Simulation summary

r2SCAN predicts that orthorhombic LuPaAsTe2 [Cmcm] has a mass density of 8.40 g/cm^3, an energy relative to the most stable decomposition products of 109 meV atom⁻¹, a crystal binding energy relative to isolated atoms of 4.87 eV per atom and an electronic density of states at the Fermi level N(EF) of 0.10 per eV per atom. r2SCAN+rVV10 predicts that cubic ThP2 [Fm-3m] has a mass density of 6.50 g/cm^3, an energy relative to the most stable decomposition products of 631 meV atom⁻¹, a crystal binding energy relative to isolated atoms of 5.12 eV per atom and an electronic density of states at the Fermi level N(EF) of 1.29 per eV per atom. r2SCAN gives orthorhombic Mg2Pt [Pnma] a mass density of 7.48 g/cm^3, an energy relative to the most stable decomposition products of 26 meV atom⁻¹, a crystal binding energy relative to isolated atoms of 3.75 eV per atom and an electronic density of states at the Fermi level N(EF) of 0.31 per eV per atom. r2SCAN+rVV10 gives rhombohedral PbCdO3 [R3c] a mass density of 8.97 g/cm^3, a crystal binding energy relative to isolated atoms of 3.76 eV per atom and an electronic density of states at the Fermi level N(EF) of 0.007 per eV per atom.